Simulation summary

Calculations on GaSbTe₂ [R3̄m, #166] with r2SCAN+rVV10 yield a mean Bader basin volume (Ga) of 20.1 Å³, a mean Bader basin volume (Sb) of 26.3 Å³ and a mean Bader basin volume (Te) of 34.4 Å³.

Calculations on Rb3Sb2I6Cl3 [P-3m1] with r2SCAN+rVV10 yield a mean Bader basin volume (Rb) of 33.0 Å³, a mean Bader basin volume (Sb) of 21.4 Å³, a mean Bader basin volume (I) of 51.3 Å³ and a mean Bader basin volume (Cl) of 35.4 Å³.

With r²SCAN, we obtain for TlPbO₅As [C2/c, #15] a mean Bader basin volume (Tl) of 16.2 Å³, a mean Bader basin volume (Pb) of 21.4 Å³, a mean Bader basin volume (As) of 8.0 Å³ and a mean Bader basin volume (O) of 14.8 Å³.

Calculations on IrBiRa₂O₆ [Fm3̄m, #225] with r²SCAN yield a mean Bader basin volume (Ra) of 25.7 Å³, a mean Bader basin volume (Bi) of 15.9 Å³, a mean Bader basin volume (Ir) of 11.3 Å³ and a mean Bader basin volume (O) of 13.2 Å³.

Calculations on Rh₅FeSc₆ [Immm, #71] with r²SCAN yield a mean Bader basin volume (Sc) of 10.2 Å³, a mean Bader basin volume (Fe) of 18.8 Å³ and a mean Bader basin volume (Rh) of 23.2 Å³.

With r²SCAN, we obtain for Au₆Cu₂Pd₃ [P1̄, #2] a mean Bader basin volume (Pd) of 15.4 Å³, a mean Bader basin volume (Cu) of 11.5 Å³ and a mean Bader basin volume (Au) of 17.4 Å³.

Calculations on Cs2KTl3Cl6 [C2/m] with r2SCAN+rVV10 yield a mean Bader basin volume (Cs) of 36.2 Å³, a mean Bader basin volume (K) of 21.9 Å³, a mean Bader basin volume (Tl) of 32.4 Å³ and a mean Bader basin volume (Cl) of 35.0 Å³.

Calculations on AgCuRb₂H₄ [Fddd, #70] with r²SCAN yield a mean Bader basin volume (Rb) of 30.3 Å³, a mean Bader basin volume (Cu) of 17.3 Å³, a mean Bader basin volume (Ag) of 23.7 Å³ and a mean Bader basin volume (H) of 12.7 Å³.

Calculations on PdIrLa₂Ge₄ [Amm2, #38] with r²SCAN yield a mean Bader basin volume (La) of 22.2 Å³, a mean Bader basin volume (Ir) of 22.9 Å³, a mean Bader basin volume (Pd) of 20.3 Å³ and a mean Bader basin volume (Ge) of 20.1 Å³.

Calculations on RuNi₃La₂P₄ [P4̄m2, #115] with r²SCAN yield a mean Bader basin volume (La) of 19.1 Å³, a mean Bader basin volume (Ni) of 12.0 Å³, a mean Bader basin volume (Ru) of 16.7 Å³ and a mean Bader basin volume (P) of 16.6 Å³.

With r2SCAN+U, we obtain for Li4Ni3Cr3Te2O16 [Cm] a mean Bader basin volume (Li) of 3.0 Å³, a mean Bader basin volume (Ni) of 8.5 Å³, a mean Bader basin volume (Cr) of 7.6 Å³, a mean Bader basin volume (Te) of 8.9 Å³ and a mean Bader basin volume (O) of 12.8 Å³.

With r2SCAN+rVV10, we obtain for C₁₈H₁₂CuKN₂O₂ [P1̄, #2] a mean Bader basin volume (K) of 19.9 Å³, a mean Bader basin volume (Cu) of 16.2 Å³, a mean Bader basin volume (C) of 10.3 Å³, a mean Bader basin volume (O) of 15.7 Å³, a mean Bader basin volume (N) of 12.8 Å³ and a mean Bader basin volume (H) of 6.8 Å³.

Calculations on Al₄RhMg [Pmma, #51] with r²SCAN yield a mean Bader basin volume (Mg) of 7.1 Å³, a mean Bader basin volume (Rh) of 37.9 Å³ and a mean Bader basin volume (Al) of 14.4 Å³.

Calculations on AuNb₃ [P4/mmm, #123] with r²SCAN yield a mean Bader basin volume (Nb) of 16.3 Å³ and a mean Bader basin volume (Au) of 22.3 Å³.

With r²SCAN, we obtain for Sc3PdAu2In3 [P-62m] a mean Bader basin volume (Sc) of 11.8 Å³, a mean Bader basin volume (Pd) of 21.7 Å³, a mean Bader basin volume (Au) of 28.3 Å³ and a mean Bader basin volume (In) of 21.8 Å³.

Calculations on Mn₂MgS₄ [I4₁/amd, #141] with r²SCAN yield a mean Bader basin volume (Mg) of 6.4 Å³, a mean Bader basin volume (Mn) of 10.1 Å³ and a mean Bader basin volume (S) of 27.1 Å³.

With r²SCAN, we obtain for Cs2KAgF6 [Fm-3m] a mean Bader basin volume (Cs) of 35.0 Å³, a mean Bader basin volume (K) of 17.6 Å³, a mean Bader basin volume (Ag) of 12.2 Å³ and a mean Bader basin volume (F) of 15.9 Å³.

Calculations on AgCuSn2Se4 [Fmm2] with r2SCAN+rVV10 yield a mean Bader basin volume (Ag) of 22.7 Å³, a mean Bader basin volume (Cu) of 15.4 Å³, a mean Bader basin volume (Sn) of 23.1 Å³ and a mean Bader basin volume (Se) of 29.4 Å³.

Calculations on NbHf₃C₄ [R3̄m, #166] with r²SCAN yield a mean Bader basin volume (Hf) of 11.0 Å³, a mean Bader basin volume (Nb) of 11.2 Å³ and a mean Bader basin volume (C) of 13.3 Å³.

Calculations on Ir₃InBa₄O₁₂ [C2/m, #12] with r²SCAN yield a mean Bader basin volume (Ba) of 22.4 Å³, a mean Bader basin volume (In) of 10.8 Å³, a mean Bader basin volume (Ir) of 11.5 Å³ and a mean Bader basin volume (O) of 12.6 Å³.

Calculations on C₂₈H₃₆N₂ [P1̄, #2] with r2SCAN+rVV10 yield a mean Bader basin volume (C) of 9.6 Å³, a mean Bader basin volume (H) of 6.9 Å³ and a mean Bader basin volume (N) of 21.4 Å³.

Calculations on neptunium disilicide [I4₁/amd, #141] with r²SCAN yield a mean Bader basin volume (Np) of 20.8 Å³ and a mean Bader basin volume (Si) of 18.1 Å³.

Calculations on K₃LaB₂O₆ [Pnnm, #58] with r²SCAN yield a mean Bader basin volume (K) of 20.3 Å³, a mean Bader basin volume (La) of 18.4 Å³, a mean Bader basin volume (B) of 1.8 Å³ and a mean Bader basin volume (O) of 18.1 Å³.

Calculations on InLiRb₂F₆ [Fm3̄m, #225] with r²SCAN yield a mean Bader basin volume (Rb) of 22.6 Å³, a mean Bader basin volume (Li) of 3.3 Å³, a mean Bader basin volume (In) of 10.8 Å³ and a mean Bader basin volume (F) of 14.7 Å³.

With r²SCAN, we obtain for Zn₅PdTi₄ [P4/mmm, #123] a mean Bader basin volume (Ti) of 12.1 Å³, a mean Bader basin volume (Pd) of 17.4 Å³ and a mean Bader basin volume (Zn) of 17.0 Å³.

With r²SCAN, we obtain for AlNi₄Mg₃Y₁₆ [R3m, #160] a mean Bader basin volume (Y) of 23.1 Å³, a mean Bader basin volume (Mg) of 27.4 Å³, a mean Bader basin volume (Ni) of 32.5 Å³ and a mean Bader basin volume (Al) of 48.0 Å³.

Calculations on GaAgMg [I4mm, #107] with r²SCAN yield a mean Bader basin volume (Mg) of 6.2 Å³, a mean Bader basin volume (Ag) of 24.4 Å³ and a mean Bader basin volume (Ga) of 22.6 Å³.

With r2SCAN+rVV10, we obtain for Tl3CeI7 [Cm] a mean Bader basin volume (Tl) of 33.2 Å³, a mean Bader basin volume (Ce) of 20.8 Å³ and a mean Bader basin volume (I) of 46.7 Å³.

With r²SCAN, we obtain for Pt₆Ni₂B [Fm3̄m, #225] a mean Bader basin volume (Ni) of 10.9 Å³, a mean Bader basin volume (Pt) of 16.7 Å³ and a mean Bader basin volume (B) of 4.4 Å³.

Calculations on Tl2Te [C2/c] with r2SCAN+rVV10 yield a mean Bader basin volume (Tl) of 30.4 Å³ and a mean Bader basin volume (Te) of 38.6 Å³.

Calculations on Zn₃Zr₄ [P6/mmm, #191] with r²SCAN yield a mean Bader basin volume (Zr) of 18.9 Å³ and a mean Bader basin volume (Zn) of 18.7 Å³.

With r²SCAN, we obtain for Nb5Cu4Ge4 [I4/m] a mean Bader basin volume (Nb) of 15.6 Å³, a mean Bader basin volume (Cu) of 12.2 Å³ and a mean Bader basin volume (Ge) of 17.1 Å³.